Simulation summary

* surface reaction NH₂(a) → NH(a) + H(a) on Mo(110) at a pre-existing NH coverage of 7.1 nm⁻², 1.12 nm² of surface per periodic cell: rev-vdW-DF2 (remark: not checked against measurements; the layer rearranges into a higher form than its reference, and a lower one may exist; the layer has a lower arrangement that the search missed; the search may have missed a lower arrangement of the layer) reaction energy (each species adsorbed separately) -0.55 eV
* Hacac* → acac* + H* on the Ru(101̄1) surface, Hacac: acetylacetone (enol), acac: acetylacetonate: optB88-vdW//rev-vdW-DF2 (remark: not checked against measurements) reaction energy (each species adsorbed separately) -0.78 eV
* densified amorphous SiO2, reaction Si-O + H2O → Si-OH + H-O of one molecule with one Si-O bond, at one 1.61 Å bond picked as typical, with the attacked Si bonded to 4 O, and the leaving O to 2 Si at an angle of 143° to the bond: rev-vdW-DF2 on r2SCAN+rVV10 geometries (remark: the same calculation in r2SCAN+rVV10 missed its lab check on reaction energies; the glass is a bond-switching model) reaction energy (from the free gas and the empty glass, negative if favourable) 1.01 eV